Simulation summary

monoclinic Co2Ge3O8 (space group C2/m, monoclinic) | DFT (PBEsol) | formation energy per atom: -1.34 eV/atom
tetragonal CaGe2Ru2Sr (space group P4mm, tetragonal) | r2SCAN meta-GGA | N(E) within ~0.4 eV of EF: 0.394 states/eV per atom
hexagonal Si3Ti5, Fe-for-Si substitution (Fe_Si), 1 out of 12 | DFT (PBEsol) | N(E) within ~0.4 eV of EF: 0.798 states/eV per atom
trigonal HfTe2 (space group P-3m1, trigonal), neutral F at an interstitial site (F_i), -2.4% biaxial strain in the (0001) plane, 27-atom supercell | rev-vdW-DF2 | N(E) within ~0.4 eV of EF: 0.301 states/eV per atom
tetragonal As5Ca8S (space group I-4, tetragonal), neutral Ca vacancy defect (Vac_Ca) (site 1 of 2), 28 atoms per supercell, pure elements as reference | r2SCAN meta-GGA (remark: doubtful: a reported test of magnetic order or of stability may not show what is said of it) | ΔEf: 3.03 eV
cubic AlIrLiNb(110) slab (space group F-43m, cubic), thickness t = 4.3 Å | r2SCAN meta-GGA | surface energy σ: 2.19 J m-2
rhombohedral Co2Si3V(11-20) slab (space group R3m, rhombohedral), thickness t = 7.5 Å | r2SCAN meta-GGA | surface energy σ: 2.28 J m-2
Ta3TiC4 (space group R-3m), (11-20) surface, 4.7 Å film | r2SCAN+SOC (remark: doubtful: it includes the strain energy of another functional's geometry) | surface energy σ: 3.76 J m-2
Pd3Au4 (space group Immm), (010) surface, 5.9 Å film | MS0 (remark: doubtful: it includes the strain energy of another functional's geometry) | surface energy σ: 1.55 J m-2
orthorhombic AuNiPdZn (space group Pmmm, orthorhombic) | HSE06 hybrid DFT (remark: doubtful: the cell isn't fully relaxed) | volume: 14.6 A^3/atom
monoclinic AsMgPSi(010) slab (space group Cc, monoclinic), thickness t = 4.1 Å | mTASK | conduction band minimum below the vacuum level: 3.67 eV
tetragonal As3Ga2In4P3 (space group P-4m2, tetragonal), neutral In vacancy defect (Vac_In) (site 2 of 2), calculated in a cell of 24 atoms | HSE06 hybrid DFT | calculated widest band gap in the vicinity of the Fermi level: 0.664 eV | calculated occupied-unoccupied gap: 0.000 eV